Computed values

compound	symmetry	case	method	remark	result
WCu	P4/nmm	(100)-plane biaxial strain: +1.6%	LAK	-	DOS within ~0.2 eV of EF 0.525 states/eV per atom; Fermi-surface average of vF 4.073 10⁵ m/s; energy relative to the unstrained structure 4.302 meV per atom; mean in-plane normal stress in the tension-positive convention 3.539 GPa
Co4GeP	P-6m2	-	DFT-PBE	-	DOS within ~0.2 eV of EF 0.914 states/eV per atom
PtAgCu2	R-3m	-1.6% [0001] uniaxial strain	DFT-PBE	-	DOS within ~0.2 eV of EF 0.377 states/eV per atom; uniaxial stress σ (positive in tension) -3.093 GPa
NaSmS2	P4/mmm	-2.4% biaxial strain in the (001) plane	DFT-PBE	-	DOS within ~0.2 eV of EF 1.624 states/eV per atom; Fermi-surface average of vF 0.807 10⁵ m/s; near-EF spin polarization 99.23 %; largest local spin magnetic moment μ_spin 5.156 Bohr magnetons; energy relative to the unstrained structure 12.29 meV per atom; mean in-plane normal stress in the tension-positive convention -3.561 GPa
Cu3SbS4	I-43m	-	DFT-PBEsol	-	DOS within ~0.2 eV of EF 0.277 states/eV per atom
TiBiFe2O6	R3	-0.8% [0001] uniaxial strain	DFT-PBEsol	-	DOS within ~0.2 eV of EF 0.775 states/eV per atom; near-EF spin polarization 18.64 %; largest local spin magnetic moment μ_spin 3.529 Bohr magnetons; energy relative to the unstrained structure 0.317 meV per atom; uniaxial stress σ (positive in tension) -0.876 GPa
delta1-MoN	-	-	DFT (LDA)	-	DOS within ~0.2 eV of EF 0.543 states/eV per atom
TiWAl6	C2/m	[010] axis strained by +3%, remaining dimensions unchanged	WC	-	DOS within ~0.2 eV of EF 0.362 states/eV per atom
NbSi2	Fm-3m	-	DFT-PBEsol	doubtful	DOS within ~0.2 eV of EF 0.862 states/eV per atom
tetragonal rutile VO2	-	-	revTPSS	-	DOS within ~0.2 eV of EF 0.479 states/eV per atom; near-EF spin polarization 99.80 %; largest local spin magnetic moment μ_spin 1.068 Bohr magnetons
LuLaTe6	-	2D sheet, strained +1.5% along both in-plane axes	DFT-PBEsol	doubtful	DOS within ~0.2 eV of EF 0.303 states/eV per atom
HfCoSi2	Pmmm	-	DFT-PBE	-	DOS within ~0.2 eV of EF 0.596 states/eV per atom; Fermi-surface average of vF 3.929 10⁵ m/s
Sn4P3	R-3m	+1.5% uniaxial strain along [11-20]	DFT-PBE	-	DOS within ~0.2 eV of EF 0.321 states/eV per atom; energy relative to the unstrained structure 1.328 meV per atom; uniaxial stress σ (positive in tension) 1.186 GPa
Nb2AlC MAX phase	P63/mmc	-	LDA (VWN)	-	DOS within ~0.2 eV of EF 0.406 states/eV per atom
NiPS4	-	2D sheet	r2SCAN+rVV10	-	DOS within ~0.2 eV of EF 0.541 states/eV per atom
Au2Ni3Sn2	C2/m	+1.5% uniaxial strain along [001]	revPBE	-	DOS within ~0.2 eV of EF 0.674 states/eV per atom